Simulation summary

r²SCAN+rVV10 gives the reaction Si-F + HBr → Si-Br + HF of one molecule with one Si-F bond in fluorosilicate glass (SiOF) with 7% F (modelled as Si36F8O68) (at one 1.58 Å bond picked as typical, with the attacked Si bonded to F at 1.58, O at 1.60, O at 1.60 and O at 1.63 Å, and the leaving F to 1 Si, with the molecule beside it, before it reacts) (remark: the glass is a bond-switching model) a distance from the attacked Si to the leaving F of 1.59 Å, a distance from the attacked Si to the molecule's Br of 4.12 Å, a distance from the molecule's Br to the transferred H of 1.43 Å and a distance from the leaving F to the transferred H of 1.97 Å.